First-principles data

non-crystalline SiO₂ with 4.1 F atoms per square nanometre, ligand transfer F* + AlCl2(CH3) → Cl* + AlFCl(CH3), which hands Cl to a top Si atom (originally bonded to 3 O and 1 F), 1.45 nm² cell by HSE06-D3(BJ)//r2SCAN+rVV10 (remark: not checked against measurements; one patch of a glass that a learned potential made; the surface is metastable, as it has a lower form) => E_ads of the reactant prior to reaction (more negative = stronger binding) -0.90 eV, net reaction energy including product desorption, relative to the separated reactants 0.30 eV, energy of the adsorbed product state with respect to the separated reactants -0.74 eV, product desorption energy 1.04 eV
β-Si₃N₄(0001) surface with 6.0 NH₂/nm² and 6.0 NH/nm², reaction N-H* + YCp3 → N-Y(C5H5)2* + CpH (first ligand exchange), 1.50 nm² cell by HSE06-D3(BJ)//r2SCAN+rVV10 (remark: not checked against measurements) => E(pre-reaction complex) − E(surface) − E(gas-phase reactant) -1.15 eV, energy of the separated products relative to the separated reactants 0.47 eV, energy of the separated products relative to the separated reactants for the best site identified 0.23 eV, pre-desorption reaction energy E_rxn (vs. separated reactants) -0.13 eV, desorption energy of the gas-phase product 0.61 eV
bare In₀.₅Ga₀.₅As(110) slab, etch step *InF + HF(g) → *InF-F + H (on 1 As) (HF splitting its H-F bond; once the site has reacted with 1 HF), 1.46 nm² cell by rev-vdW-DF2//r2SCAN+rVV10 (remark: not checked against measurements; the alloy is an ordered stand-in) => E_ads = E(surface + reactant) − E(surface) − E(reactant) -1.11 eV
hydroxylated cubic bixbyite In₂O₃(111) with 3.4 bridging OH groups per nm², reaction O-InMe(dmp)* + H2O → O-In(OH)(dmp)* + CH4 (co-reactant's ligand exchange; following O-H* + InMe2(dmp) → O-InMe(dmp)* + CH4; the grafted In is bonded to one O and one OH of the surface; dmp = 3-dimethylaminopropyl), 1.78 nm² cell by r2SCAN+rVV10 (remark: not checked against measurements) => adsorption energy before reaction, E(adsorbed) − E(separated) -1.16 eV, overall reaction energy, from separated reactants to separated products -0.78 eV, ΔE_rxn from the separated reactants to the separated products, at the most favourable site found -0.98 eV, pre-desorption reaction energy, from separated reactants to adsorbed products -1.02 eV, desorption energy of the gaseous product 0.24 eV
I-terminated Ge(100)-(2×1), one I per dimer atom, etch step (*Ge)2(*GeI)GeI + HF(g) → (*Ge)2(*GeI)GeF + HI(g) (HF replacing I), 1.28 nm² cell by HSE06-D3(BJ)//r2SCAN+rVV10 with a ωB97M-V cluster correction (remark: not checked against measurements) => E_ads of the reactant prior to reaction (more negative = stronger binding) -0.18 eV, net reaction energy including product desorption, relative to the separated reactants 0.66 eV, energy of the adsorbed product state with respect to the separated reactants 0.28 eV, product desorption energy 0.38 eV
hydroxylated α-Al₂O₃(0001) slab carrying 15.3 bridging OH groups per square nanometre, reaction O-ZrCl3* + H2O → O-ZrCl2(OH)* + HCl (co-reactant's ligand exchange; following O-H* + ZrCl4 → O-ZrCl3* + HCl; the grafted Zr is bonded to one O and two OH of the surface), 1.37 nm² cell by HSE06-D3(BJ)//r2SCAN+rVV10 (remark: not checked against measurements) => E(pre-reaction complex) − E(surface) − E(gas-phase reactant) -0.74 eV, energy of the separated products relative to the separated reactants 0.47 eV, pre-desorption reaction energy E_rxn (vs. separated reactants) -0.10 eV, desorption energy of the gas-phase product 0.57 eV
hydroxylated monoclinic ZrO₂(1̄11), with 4.5 bridging OH per nm², reaction O-Zr(OtBu)3* + H2O → O-Zr(OH)(OtBu)2* + tBuOH (co-reactant's ligand exchange; following O-H* + Zr(OtBu)4 → O-Zr(OtBu)3* + tBuOH; the grafted Zr is bonded to two O of the surface), 1.33 nm² cell by RPBE//r2SCAN+rVV10 (remark: not checked against measurements) => E(pre-reaction complex) − E(surface) − E(gas-phase reactant) -0.49 eV, energy of the separated products relative to the separated reactants -1.13 eV, pre-desorption reaction energy E_rxn (vs. separated reactants) -0.07 eV, desorption energy of the gas-phase product -1.06 eV
Cl-terminated Si₀.₅Ge₀.₅(100)-(2×1) surface with one Cl per dimer atom, etch step (*Si)2SiCl2 + Cl(g) → (*Si)SiCl3 + *Si• (Cl• breaking the Si-Si back bond; once the site has reacted with 1 Cl2), at a site where one Si atom starts bonded to Cl at 2.04, Cl at 2.06, Si at 2.33, Si at 2.34 Å, 1.22 nm² cell by RPBE//r2SCAN+rVV10 (remark: not checked against measurements; includes the strain of a crowded layer; one random arrangement of the alloy; without the halogen atom's spin-orbit coupling) => E_ads of the reactant prior to reaction (more negative = stronger binding) 0.14 eV